DFT results

a-Zr2Al2O7, reaction Al-O + H2 → Al-H + H-O of one molecule with one Al-O bond, at one 1.83 Å bond picked as typical, with the attacked Al bonded to 5 O, and the leaving O to 2 Al and 1 Zr at angles of 105° and 152° to the bond | rev-vdW-DF2 on r²SCAN+rVV10 geometries (remark: barely checked against measurements; a learned potential made the glass; other bonds change too; probably about 0.2 eV too low, to judge by coupled cluster on molecules; the search is unsure in glasses with a metal) | relative TS energy ΔE_TS (w.r.t. the gas-phase reactant and guest-free glass): 2.07 eV | E_TS − E(lowest state of the molecule beside the bond): 1.43 eV
(2×1)-reconstructed Si(100) carrying one H on every dimer atom, etch step (*Si)2SiI2 + I(g) → (*Si)SiI3 + *Si• (I• breaking the Si-Si back bond; once the site has reacted with 1 HI), 1.18 nm² cell | RPBE//r²SCAN+rVV10 (remark: r2SCAN+rVV10 missed its lab check on barriers; a barrierless path may exist; a structure isn't fully relaxed; its electronic state is in doubt; semilocal DFT tends to lower or remove radicals' barriers; without the halogen atom's spin-orbit coupling) | TS energy relative to separated reactants: 0.14 eV
amorphous GeSe, reaction Ge-Ge + H2S → Ge-SH + H-Ge of one molecule with one Ge-Ge bond, at one 2.72 Å bond picked as typical, with the attacked Ge bonded to 2 Se and 1 Ge, and the leaving Ge to 2 Se and 2 Ge at angles of 114°, 115° and 127° to the bond | rev-vdW-DF2 on r²SCAN+rVV10 geometries (remark: barely checked against measurements; a learned potential made the glass; probably about 0.2 eV too low, to judge by coupled cluster on molecules; includes a lasting rearrangement of the glass) | relative TS energy ΔE_TS (w.r.t. the gas-phase reactant and guest-free glass): 1.10 eV
non-crystalline silicon oxycarbide containing 9 atom % C but no H (simulation cell Si42C10O64), reaction Si-O + H2S → Si-SH + H-O of one molecule with one Si-O bond, mean over 3 typical bonds | r²SCAN+rVV10 (remark: barely checked against measurements; the glass is a bond-switching model; probably about 0.2 eV too low, to judge by coupled cluster on molecules; at some sites a higher saddle may lie on the way) | relative TS energy ΔE_TS (w.r.t. the gas-phase reactant and guest-free glass): 2.41 eV | E_TS − E(lowest state of the molecule beside the bond): 2.88 eV